Computed values

With harmonic transition-state theory on RPBE//rev-vdW-DF2, we obtain for HCOOH(ads) → COOH(ads) + H(ads) on Mo(110) at a PF3 precoverage of 3.6 nm⁻² (periodic surface cell of 1.12 square nanometres) a log10 of the forward rate constant in s⁻¹ at 200 °C of 12.6, a log10 of the forward rate constant in s⁻¹ at 300 °C of 12.9, a log10 of the forward rate constant in s⁻¹ at 400 °C of 13.0 and a log10 k_b (s⁻¹ per site, unit coverages) at 300 °C of 5.3.
Calculations on an O atom (neighbours Ga at 1.85 Å (which has 5 O), Ga at 1.87 Å (4 O), In at 2.27 Å (6 O)) in amorphous In-Ga-Zn oxide (In:Ga:Zn = 1:4:1) (defect-free, quenched sample 3, 1 eV broadening, energy scale calibrated to ZnO's measured peak) with r2SCAN with half a core hole (remark: not checked against measurements; a learned potential made the glass) yield an absorption cross-section at the only O K-edge peak of 0.99 Mb.
With optB86b-vdW on r2SCAN geometries, we obtain for a cadmium substitutional on tungsten (Cd_W) in tungsten carbide (WC) (space group P-6m2, hexagonal) (remark: not checked against measurements) a solution energy of Cd relative to bulk Cd and bulk W of 6.06 eV.
With rev-vdW-DF2, we obtain for an antiparallel bilayer of GaS sliding from AbbA BaaB to AbbA CbbC stacking (site letters run upward through the stack, cations lowercase and anions uppercase) (remark: not checked against measurements) a peak interlayer shear stress (out of AbbA CbbC stacking) of 295 MPa.
With DFT (r2SCAN), we obtain for carbon hopping between interstitial positions in Zr (space group P63/mmc, hexagonal) (remark: this method missed its lab check on diffusivities) an activation energy for migration in the (001) plane neglecting zero-point energy of 2.27 eV and a migration energy E_m within the (001) plane including zero-point energy of 2.23 eV.
Calculations on the second transition state in the aqueous cleavage of the Ga-N bond of GaF2(H2O)-NHGa(OH)2(H2O) (a cluster model of GaN) by F⁻ (3 further explicit waters, etchant at 1 mol/L, a path on which the metal first binds the new group; at this point: Ga-N breaks) with B3LYP-D4/C-PCM yield a Ga-N bond distance (bond to the leaving group) of 3.007 angstrom and an imag. freq. (abs. value) of 124 cm⁻¹.
With DFT (r2SCAN), we obtain for W_Zn-doped MgZnO2 (Pmc21) at 6.25% site fraction, 1.3×10²¹ W/cm³ (ordered alloy, periodic array of neutral dopants, at the undoped r2SCAN lattice, site symmetry 1, no spin-orbit coupling) (remark: not checked against measurements; another form is close in energy, and other methods may prefer it) a computed mean energy of the lowest majority-spin impurity band in the gap above the valence band edge of 1.84 eV, a computed bottom of the lowest majority-spin impurity band in the gap, above the valence band edge of 1.60 eV, a computed maximum energy of the lowest majority-spin defect band in the gap above the valence band edge of 1.95 eV, a fractional occupation of the lowest-energy majority-spin impurity band in the gap of 100 %, a PDOS weight on W of the lowest majority-spin in-gap impurity state of 54 % and a share on W's neighbours of the lowest majority-spin impurity band in the gap of 19 %.
With PBEsol on rescaled r2SCAN geometries, we obtain for the C-O pair (C off-centre on a vacant Ni site and O off-centre on a vacant Ni site) in NiAl intermetallic (space group Pm-3m, cubic) (CsCl-type, 108 sites, relaxed pair distance 2.79 Å, unrelaxed site spacing 4.05 Å, sharing 2 host nearest neighbours, C neighbours 1 Ni + 4 Al, O neighbours 4 Al + 1 Ni) (remark: not checked against measurements; the lone C has another site of nearly the same energy; may include binding to the vacancies beside the guests) a binding energy (positive for attraction) of 0.385 eV.